{"compound": "Zn6Ti3Si2Ge", "space_group": "No. 12", "method": "r2SCAN meta-GGA", "mean distance from Si to its 12 nearest neighbours [Å]": 2.717, "mean distance from Ge to its 12 nearest neighbours [Å]": 2.732}
{"compound": "Sn3La2SiSb2", "space_group": "No. 69", "method": "r2SCAN meta-GGA", "mean distance from Si to its 12 nearest neighbours [Å]": 3.361}